First-principles data

Within rev-vdW-DF2//r2SCAN+rVV10, the reaction Zr(py)2* + 4 F* → Zr vacancy + ZrF4(py)2(g) (py = pyridine) at a top Zr atom (originally bonded to 6 F) on (1̄11)-oriented β-ZrF₄ surface (1.80 nm² surface cell) (remark: not checked against measurements; a state may be metastable) is found to have a desorption energy (E_des) of the etch product of 2.13 eV. The reaction Hf(hfac)4* + 4 H* (on O) → Hf vacancy holding 4 H + Hf(hfac)4(g) at a top Hf atom (originally bonded to 6 O) on clean (1̄11) facet of m-HfO₂ (1.31 nm² surface cell) was studied in RPBE//r2SCAN+rVV10 (remark: not checked against measurements; a state may be metastable; crowded by its periodic images), where its desorption energy (E_des) of the etch product equals -3.12 eV. The reaction Al(C2H5)3* → Al vacancy + Al(C2H5)3(g) at a top Al atom (originally bonded to 3 O and 3 F) on fluorinated α-Al2O3(0001), with 15.3 F per nm² (1.37 nm² cell) was studied in HSE06-D3(BJ)//r2SCAN+rVV10 (remark: not checked against measurements), where its desorption energy (E_des) of the etch product equals 0.99 eV. The reaction AlCl3* → Al vacancy + AlCl3(g) at a top Al atom (originally bonded to 5 F) on α-AlF3(01-12) at its fivefold site (1.92 nm² cell) was studied in HSE06-D3(BJ)//r2SCAN+rVV10 (remark: not checked against measurements; a state may be metastable), where its desorption energy (E_des) of the etch product equals 2.88 eV. The reaction Ni(Me2amd)* + Cl* → Ni vacancy + NiCl(Me2amd)(g) (Me2amd = N,N'-dimethylacetamidinate) at a top Ni atom (originally bonded to 5 Cl) on NiCl₂(101̄4) facet (1.44 nm² surface cell) was studied in r2SCAN+rVV10 (remark: not checked against measurements), where its desorption energy (E_des) of the etch product equals 3.43 eV. The reaction In(C2H5)2* + F* → In vacancy + InF(C2H5)2(g) at a top In atom (originally bonded to 6 F) on InF₃(011̄2) facet (1.17 nm² surface cell) was studied in HSE06-D3(BJ)//r2SCAN+rVV10 (remark: not checked against measurements; a state may be metastable), where its desorption energy (E_des) of the etch product equals 2.68 eV. The reaction La(py)2* + 3 F* → La vacancy + LaF3(py)2(g) (py = pyridine) at a top La atom (originally bonded to 9 F) on LaF₃(0001) facet (1.33 nm² surface cell) was studied in RPBE//r2SCAN+rVV10 (remark: not checked against measurements; a state may be metastable), where its desorption energy (E_des) of the etch product equals 0.85 eV. The reaction Al(C2H5)* + 2 F* → Al vacancy + AlF2(C2H5)(g) at a top Al atom (originally bonded to 4 F and 2 O) on amorphous form of AlOF (rebuilt surface, 1.39 nm² simulation cell) was studied in rev-vdW-DF2//r2SCAN+rVV10 (remark: not checked against measurements; one site of one small amorphous model), where its desorption energy (E_des) of the etch product equals 4.31 eV. Within HSE06-D3(BJ)//r2SCAN+rVV10, the reaction Y(CH3)2* + F* → Y vacancy + YF(CH3)2(g) at a top Y atom (originally bonded to 8 F) on YF3(010) (1.66 nm² cell) (remark: not checked against measurements) is found to have a desorption energy (E_des) of the etch product of 5.58 eV. Within HSE06-D3(BJ)//r2SCAN+rVV10, the reaction In* + 3 F* → In vacancy + InF3(g) at a top In atom (originally bonded to 3 O and 3 F) on In₂O₃(111) (bixbyite, Ia-3, fluorinated surface, 3.4 F/nm²) (1.78 nm² surface cell) (remark: not checked against measurements) is found to have a desorption energy (E_des) of the etch product of 6.17 eV. The reaction IrCl2(PMe3)* → IrCl2(PMe3)(g) at the added Ir atom (originally bonded to 3 Ir) on Ir(111) with a single adatom (1.59 nm² surface cell) was studied in r2SCAN+rVV10 (remark: not checked against measurements; a state may be metastable), where its desorption energy (E_des) of the etch product equals 4.18 eV. Within ωB97M-V//r2SCAN+rVV10, the reaction Mg(C2H5)* + Cl* → Mg vacancy + MgCl(C2H5)(g) at a top Mg atom (originally bonded to 5 Cl) on MgCl2(10-14) (1.56 nm² cell) (remark: not checked against measurements) is found to have a desorption energy (E_des) of the etch product of 2.86 eV. Within rev-vdW-DF2//r2SCAN+rVV10, the reaction Hf(PMe3)* + 4 F* → Hf vacancy + HfF4(PMe3)(g) at a top Hf atom (originally bonded to 5 F and 1 O) on amorphous HfO2 with 6.7 F per nm² (1.19 nm² cell) (remark: not checked against measurements; a state may be metastable; one patch of a glass that a learned potential made; the surface is metastable, as it has a lower form) is found to have a desorption energy (E_des) of the etch product of 3.63 eV. Within r2SCAN+rVV10, the reaction Mg(NMe2)2* → Mg vacancy + Mg(NMe2)2(g) at a top Mg atom (originally bonded to 5 F) on MgF₂(110) facet (1.58 nm² surface cell) (remark: not checked against measurements; a state may be metastable) is found to have a desorption energy (E_des) of the etch product of 3.78 eV. Within ωB97M-V//r2SCAN+rVV10, the reaction La(acac)2* + Cl* → La vacancy + LaCl(acac)2(g) at a top La atom (originally bonded to 8 Cl) on LaCl3(10-10) (1.96 nm² cell) (remark: not checked against measurements) is found to have a desorption energy (E_des) of the etch product of 5.04 eV. The reaction Co(CO)* + 2 Cl* → Co vacancy + CoCl2(CO)(g) at a top Co atom (originally bonded to 5 Cl) on CoCl₂(101̄4) facet (1.49 nm² surface cell) was studied in r2SCAN+rVV10 (remark: not checked against measurements; another spin state is close in energy), where its desorption energy (E_des) of the etch product equals 2.69 eV. The reaction Ru(HCOO)3* → Ru(HCOO)3(g) at the added Ru atom (originally bonded to 3 Ru) on Ru(0001) with a single adatom (1.57 nm² surface cell) was studied in r2SCAN+rVV10 (remark: not checked against measurements; a state may be metastable; its electronic state is in doubt), where its desorption energy (E_des) of the etch product equals 4.19 eV. The reaction Co(CO)2* → Co(CO)2(g) at the added Co atom (originally bonded to 3 Co) on Co(0001) with a single adatom (1.31 nm² surface cell) was studied in rev-vdW-DF2//r2SCAN+rVV10 (remark: not checked against measurements), where its desorption energy (E_des) of the etch product equals 3.66 eV. Within RPBE//r2SCAN+rVV10, the reaction Ga(OiPr)2* + F* → Ga vacancy + GaF(OiPr)2(g) at a top Ga atom (originally bonded to 3 F and 2 O) on F-terminated β-Ga₂O₃(010) (11.6 F/nm²) (1.37 nm² surface cell) (remark: not checked against measurements; a state may be metastable; the surface is metastable, as it has a lower form) is found to have a desorption energy (E_des) of the etch product of 2.04 eV. Within RPBE//r2SCAN+rVV10, the reaction Hf(NMe2)2* + 2 F* → Hf vacancy + HfF2(NMe2)2(g) at a top Hf atom (originally bonded to 6 F) on amorphous form of HfF₄ (1.39 nm² surface cell) (remark: not checked against measurements; one site of one small amorphous model) is found to have a desorption energy (E_des) of the etch product of 0.21 eV. Within HSE06-D3(BJ)//r2SCAN+rVV10, the reaction Pd(CO)2* + 2 Cl* → Pd vacancy + PdCl2(CO)2(g) at a top Pd atom (originally bonded to 4 Cl) on (110) facet of α-PdCl₂ (1.55 nm² surface cell) (remark: not checked against measurements; a state may be metastable) is found to have a desorption energy (E_des) of the etch product of 3.04 eV. Within r2SCAN+rVV10, the reaction ScBr2* + F* → Sc vacancy + ScFBr2(g) at a top Sc atom (originally bonded to 5 F) on 5-fold site on the ScF₃(100) surface (1.62 nm² surface cell) (remark: not checked against measurements; a state may be metastable; the vacancy's form may be peculiar to r2SCAN+rVV10) is found to have a desorption energy (E_des) of the etch product of 5.59 eV. The reaction Y(acac)2* + F* → Y vacancy + YF(acac)2(g) at a top Y atom (originally bonded to 3 O and 3 F) on fluorinated bixbyite Y2O3(111), with 3.1 F per nm² (1.94 nm² cell) was studied in HSE06-D3(BJ)//r2SCAN+rVV10 (remark: not checked against measurements; a state may be metastable), where its desorption energy (E_des) of the etch product equals 7.12 eV. The reaction Zn(PMe3)2* + 2 F* → Zn vacancy + ZnF2(PMe3)2(g) at a top Zn atom (originally bonded to 4 F and 1 O) on fluorinated wurtzite ZnO(10-10), with 11.9 F per nm² (1.34 nm² cell) was studied in r2SCAN+rVV10 (remark: not checked against measurements; a state may be metastable; the surface is metastable, as it has a lower form), where its desorption energy (E_des) of the etch product equals 3.74 eV. The reaction Zr(PMe3)2* + 4 F* → Zr vacancy + ZrF4(PMe3)2(g) at a top Zr atom (originally bonded to 6 F) on (100)-oriented β-ZrF₄ surface (1.54 nm² surface cell) was studied in rev-vdW-DF2//r2SCAN+rVV10 (remark: not checked against measurements; a state may be metastable), where its desorption energy (E_des) of the etch product equals 2.85 eV. Within RPBE//r2SCAN+rVV10, the reaction Mg(tfac)2* + 2 H* (on O) → Mg vacancy holding 2 H + Mg(tfac)2(g) (tfac = trifluoroacetylacetonate) at a top Mg atom (originally bonded to 5 O) on adsorbate-free MgO(100) (1.41 nm² surface cell) (remark: not checked against measurements; a state may be metastable; crowded by its periodic images) is found to have a desorption energy (E_des) of the etch product of 0.20 eV. Within r2SCAN+rVV10, the reaction Cu(CNCH3)* + Cl* → Cu vacancy + CuCl(CNCH3)(g) at a top Cu atom (originally bonded to 3 Cl) on CuCl(110) facet (1.60 nm² surface cell) (remark: not checked against measurements; the whole slab distorted, so it may not be the real surface) is found to have a desorption energy (E_des) of the etch product of 1.99 eV. The reaction Ga* + 3 F* → Ga vacancy + GaF3(g) at a top Ga atom (originally bonded to 6 F) on six-coordinated surface site of GaF₃(011̄2) (2.01 nm² surface cell) was studied in rev-vdW-DF2//r2SCAN+rVV10 (remark: not checked against measurements), where its desorption energy (E_des) of the etch product equals 3.62 eV. Within RPBE//r2SCAN+rVV10, the reaction Zr(THF)* + 4 F* → Zr vacancy + ZrF4(THF)(g) at a top Zr atom (originally bonded to already come out onto the surface, 6.4 Å from its site, and has 6 F) on fluorinated (1̄11) surface of monoclinic ZrO₂ with 18.0 F atoms per nm² (rebuilt surface, 1.33 nm² simulation cell) (remark: not checked against measurements; includes a rearrangement of the surface; the surface has many rebuilt forms, and lower ones may exist; the surface is metastable, as it has a lower form) is found to have a desorption energy (E_des) of the etch product of 0.46 eV. The reaction Cu(acac)* + H* (on O) → Cu vacancy holding 1 H + Cu(acac)(g) at a top Cu atom (originally bonded to 1 O) on adsorbate-free Cu₂O(111) (1.24 nm² surface cell) was studied in r2SCAN+rVV10 (remark: not checked against measurements; its electronic state is in doubt), where its desorption energy (E_des) of the etch product equals 3.18 eV.